Ge5Si (space group P3m1) (-0.8% uniaxial strain along [0001]) was studied in GFN1-xTB (tight binding), where its strain energy per atom equals 0.517 meV per atom and its uniaxial stress σ (positive in tension) equals -0.865 GPa.